Relaxed structures from a DFT study of these cases:
- atomic O on the Ti(0001) surface; 1.9 O atoms/nm²
- subsurface interstitial O under the Ti(0001) surface; 1.9 O atoms/nm²
- inward diffusion of O at the Ti(0001) surface; 1.9 O atoms/nm²
- outward diffusion of O at the Ti(0001) surface; 1.9 O atoms/nm²
- the transition state for diffusion of O into the Ti(0001) surface; 1.9 O atoms/nm²

They can include metastable forms, forms that only their symmetry keeps from distorting, and reference structures, such as a clean host or a free molecule. Many lattices were held, and may come from another functional. Learned potentials proposed many of the starting structures, and made any amorphous part.

A slab (1 O and 42 Ti atoms), relaxed in rev-vdW-DF2 with the first 14 atoms held:
43
Lattice="7.7096 0 0 -3.8548 6.6767 0 0 0 25" pbc="T T F"
Ti 6.058 0.318 5.5
Ti 1.101 1.272 5.5
Ti 3.855 2.225 5.5
Ti -1.101 3.179 5.5
Ti 1.652 4.133 5.5
Ti 4.405 5.087 5.5
Ti -0.551 6.041 5.5
Ti 4.406 0.636 7.805
Ti -0.551 1.59 7.805
Ti 2.203 2.543 7.805
Ti 4.956 3.497 7.805
Ti 0 4.451 7.805
Ti 2.753 5.405 7.805
Ti -2.203 6.359 7.805
Ti 6.052 0.324 10.136
Ti 1.103 1.261 10.14
Ti 3.851 2.225 10.141
Ti -1.098 3.175 10.135
Ti 1.652 4.118 10.135
Ti 4.419 5.086 10.134
Ti -0.541 6.041 10.142
Ti -0.536 1.568 12.422
Ti 4.94 3.49 12.42
Ti 0.011 4.463 12.422
Ti 2.756 5.399 12.396
Ti 4.404 0.643 12.458
Ti 2.197 2.527 12.457
Ti -2.187 6.351 12.457
Ti -1.097 3.17 14.709
Ti 6.019 0.291 14.777
Ti 1.131 1.258 14.829
Ti 3.844 2.199 14.829
Ti 1.693 4.095 14.776
Ti 4.418 5.124 14.776
Ti -0.553 6.057 14.83
Ti -0.585 1.594 16.887
Ti 4.993 3.517 16.887
Ti 0.013 4.401 16.886
Ti 2.758 5.396 16.932
Ti 4.401 0.646 17.095
Ti 2.197 2.518 17.094
Ti -2.179 6.351 17.095
O 2.758 0.946 18.065

A slab (1 O and 42 Ti atoms), relaxed in rev-vdW-DF2 with the first 14 atoms held:
43
Lattice="7.7096 0 0 -3.8548 6.6767 0 0 0 25" pbc="T T F"
Ti 6.058 0.318 5.5
Ti 1.101 1.272 5.5
Ti 3.855 2.225 5.5
Ti -1.101 3.179 5.5
Ti 1.652 4.133 5.5
Ti 4.405 5.087 5.5
Ti -0.551 6.041 5.5
Ti 4.406 0.636 7.805
Ti -0.551 1.59 7.805
Ti 2.203 2.543 7.805
Ti 4.956 3.497 7.805
Ti 0 4.451 7.805
Ti 2.753 5.405 7.805
Ti -2.203 6.359 7.805
Ti 6.05 0.317 10.125
Ti 3.857 2.233 10.124
Ti -1.095 3.173 10.125
Ti 1.652 4.134 10.136
Ti 1.121 1.25 10.165
Ti 4.414 5.114 10.165
Ti -0.581 6.033 10.164
Ti 4.423 0.635 12.416
Ti -0.561 1.61 12.42
Ti 2.238 2.572 12.432
Ti 4.949 3.481 12.417
Ti 0.004 4.41 12.433
Ti 2.712 5.423 12.433
Ti -2.204 6.358 12.57
O -2.206 6.357 14.748
Ti 6.124 0.39 14.824
Ti 1.009 1.496 14.762
Ti 3.884 2.138 14.817
Ti -1.189 3.212 14.83
Ti 1.645 4.141 14.823
Ti 4.249 4.898 14.762
Ti -0.312 6.019 14.765
Ti -2.21 6.354 16.836
Ti 4.403 0.601 17.019
Ti -0.512 1.61 17.02
Ti 2.236 2.543 16.983
Ti 4.917 3.525 17.018
Ti -0.024 4.44 17.003
Ti 2.741 5.441 17.002

A slab (1 O and 42 Ti atoms), relaxed in rev-vdW-DF2 with the first 14 atoms held:
43
Lattice="7.7096 0 0 -3.8548 6.6767 0 0 0 25" pbc="T T F"
Ti 6.058 0.318 5.5
Ti 1.101 1.272 5.5
Ti 3.855 2.225 5.5
Ti -1.101 3.179 5.5
Ti 1.652 4.133 5.5
Ti 4.405 5.087 5.5
Ti -0.551 6.041 5.5
Ti 4.406 0.636 7.805
Ti -0.551 1.59 7.805
Ti 2.203 2.543 7.805
Ti 4.956 3.497 7.805
Ti 0 4.451 7.805
Ti 2.753 5.405 7.805
Ti -2.203 6.359 7.805
Ti 1.113 1.262 10.142
Ti 1.652 4.133 10.141
Ti 4.407 5.101 10.141
Ti -0.564 6.034 10.141
Ti 6.056 0.304 10.156
Ti 3.843 2.233 10.156
Ti -1.088 3.184 10.155
Ti 4.393 0.63 12.422
Ti -0.54 1.581 12.424
Ti 2.183 2.549 12.433
Ti 4.958 3.509 12.423
Ti 0.015 4.464 12.432
Ti 2.758 5.385 12.432
Ti -2.203 6.358 12.451
O 5.507 1.906 13.623
Ti 6.052 0.319 14.859
Ti 1.149 1.281 14.858
Ti 3.859 2.229 14.858
Ti -1.1 3.172 14.859
Ti 1.652 4.132 14.875
Ti 4.373 5.122 14.856
Ti -0.567 5.993 14.856
Ti 4.383 0.618 16.995
Ti -0.527 1.578 16.997
Ti 4.954 3.522 16.997
Ti -2.203 6.357 17.016
Ti 2.212 2.551 17.053
Ti 0.003 4.438 17.052
Ti 2.743 5.407 17.053

A slab (1 O and 42 Ti atoms), relaxed in rev-vdW-DF2 with the first 14 atoms held:
43
Lattice="7.7096 0 0 -3.8548 6.6767 0 0 0 25" pbc="T T F"
Ti 6.058 0.318 5.5
Ti 1.101 1.272 5.5
Ti 3.855 2.225 5.5
Ti -1.101 3.179 5.5
Ti 1.652 4.133 5.5
Ti 4.405 5.087 5.5
Ti -0.551 6.041 5.5
Ti 4.406 0.636 7.805
Ti -0.551 1.59 7.805
Ti 2.203 2.543 7.805
Ti 4.956 3.497 7.805
Ti 0 4.451 7.805
Ti 2.753 5.405 7.805
Ti -2.203 6.359 7.805
Ti 6.056 0.315 10.143
Ti 1.103 1.271 10.14
Ti 3.853 2.222 10.14
Ti -1.096 3.174 10.139
Ti 1.652 4.133 10.136
Ti 4.406 5.083 10.138
Ti -0.553 6.036 10.138
Ti 4.394 0.621 12.426
Ti 2.199 2.553 12.426
Ti 4.976 3.486 12.423
Ti 0.002 4.446 12.432
Ti -0.552 1.585 12.455
Ti 2.752 5.388 12.452
Ti -2.196 6.354 12.454
Ti 3.866 2.234 14.748
Ti 6.068 0.303 14.776
Ti 1.11 1.247 14.781
Ti -1.062 3.143 14.8
Ti 1.651 4.16 14.798
Ti 4.412 5.084 14.773
Ti -0.59 6.013 14.804
O 3.859 6.663 15.948
Ti 4.386 0.624 16.919
Ti 2.202 2.531 16.934
Ti 4.981 3.481 16.941
Ti 0.002 4.439 16.99
Ti -0.551 1.579 17.101
Ti 2.763 5.37 17.086
Ti -2.2 6.338 17.119

A slab (1 O and 42 Ti atoms), relaxed in rev-vdW-DF2 with the first 14 atoms held:
43
Lattice="7.7096 0 0 -3.8548 6.6767 0 0 0 25" pbc="T T F"
Ti 6.058 0.318 5.5
Ti 1.101 1.272 5.5
Ti 3.855 2.225 5.5
Ti -1.101 3.179 5.5
Ti 1.652 4.133 5.5
Ti 4.405 5.087 5.5
Ti -0.551 6.041 5.5
Ti 4.406 0.636 7.805
Ti -0.551 1.59 7.805
Ti 2.203 2.543 7.805
Ti 4.956 3.497 7.805
Ti 0 4.451 7.805
Ti 2.753 5.405 7.805
Ti -2.203 6.359 7.805
Ti 3.85 2.201 10.125
Ti -1.088 3.181 10.12
Ti 4.392 5.098 10.122
Ti -0.557 6.04 10.149
Ti 6.05 0.335 10.162
Ti 1.09 1.277 10.189
Ti 1.676 4.126 10.152
Ti 4.944 3.5 12.342
Ti 0.025 4.473 12.407
Ti -2.208 6.277 12.442
Ti 4.411 0.612 12.466
Ti -0.626 1.635 12.471
Ti 2.28 2.571 12.456
Ti 2.732 5.437 12.45
Ti 1.085 1.255 14.576
Ti -1.195 3.474 14.699
Ti 4.219 4.879 14.741
Ti 4.152 2.162 14.779
Ti 1.427 4.066 14.844
Ti -0.506 6.304 14.878
Ti 6.216 0.136 14.961
Ti 2.385 2.142 16.738
Ti -0.358 2.08 16.778
Ti -2.811 6.408 16.76
Ti -0.26 4.793 16.972
Ti 2.571 4.929 17.12
O 6.705 0.226 17.211
Ti 4.727 0.708 17.164
Ti 4.935 3.529 17.163

A slab (1 O and 42 Ti atoms), relaxed in rev-vdW-DF2 with the first 14 atoms held:
43
Lattice="7.7096 0 0 -3.8548 6.6767 0 0 0 25" pbc="T T F"
Ti 6.058 0.318 5.5
Ti 1.101 1.272 5.5
Ti 3.855 2.225 5.5
Ti -1.101 3.179 5.5
Ti 1.652 4.133 5.5
Ti 4.405 5.087 5.5
Ti -0.551 6.041 5.5
Ti 4.406 0.636 7.805
Ti -0.551 1.59 7.805
Ti 2.203 2.543 7.805
Ti 4.956 3.497 7.805
Ti 0 4.451 7.805
Ti 2.753 5.405 7.805
Ti -2.203 6.359 7.805
Ti 6.056 0.316 10.136
Ti 1.099 1.272 10.139
Ti 3.856 2.226 10.141
Ti -1.099 3.178 10.143
Ti 1.653 4.132 10.137
Ti 4.405 5.093 10.138
Ti -0.551 6.038 10.145
Ti 4.42 0.636 12.45
Ti -0.564 1.572 12.428
Ti 4.954 3.519 12.424
Ti 0.015 4.442 12.429
Ti 2.754 5.399 12.437
Ti 2.196 2.547 12.45
Ti -2.209 6.362 12.457
Ti 6.031 0.278 14.804
Ti 1.103 1.297 14.785
Ti 3.846 2.226 14.765
Ti -1.12 3.153 14.755
Ti 1.701 4.12 14.804
Ti 4.408 5.133 14.802
Ti -0.575 6.048 14.771
O 2.753 0.957 15.944
Ti 4.959 3.529 16.938
Ti 0.015 4.439 16.906
Ti -0.553 1.577 16.956
Ti 2.769 5.406 17.023
Ti 4.425 0.645 17.065
Ti 2.219 2.559 17.105
Ti -2.209 6.373 17.11

A slab (1 O and 42 Ti atoms), relaxed in rev-vdW-DF2 with the first 14 atoms held:
43
Lattice="7.7096 0 0 -3.8548 6.6767 0 0 0 25" pbc="T T F"
Ti 6.058 0.318 5.5
Ti 1.101 1.272 5.5
Ti 3.855 2.225 5.5
Ti -1.101 3.179 5.5
Ti 1.652 4.133 5.5
Ti 4.405 5.087 5.5
Ti -0.551 6.041 5.5
Ti 4.406 0.636 7.805
Ti -0.551 1.59 7.805
Ti 2.203 2.543 7.805
Ti 4.956 3.497 7.805
Ti 0 4.451 7.805
Ti 2.753 5.405 7.805
Ti -2.203 6.359 7.805
Ti 6.048 0.314 10.122
Ti 3.86 2.236 10.127
Ti -1.099 3.177 10.126
Ti 1.655 4.136 10.135
Ti 1.123 1.251 10.161
Ti 4.415 5.12 10.17
Ti -0.577 6.039 10.164
Ti 4.421 0.642 12.417
Ti -0.569 1.603 12.409
Ti 2.228 2.564 12.428
Ti 4.931 3.485 12.427
Ti 0.011 4.401 12.431
Ti 2.712 5.43 12.436
Ti -2.183 6.371 12.574
O -2.186 6.375 14.747
Ti 6.081 0.388 14.823
Ti 0.933 1.476 14.765
Ti 3.808 2.115 14.842
Ti -1.231 3.175 14.809
Ti 1.661 4.079 14.82
Ti 4.273 4.911 14.764
Ti -0.31 5.932 14.763
Ti -2.162 6.396 16.834
Ti 4.372 0.579 17.035
Ti -0.542 1.603 17.037
Ti 2.189 2.5 17.047
Ti 4.896 3.504 16.999
Ti -0.018 4.387 16.993
Ti 2.723 5.423 16.957
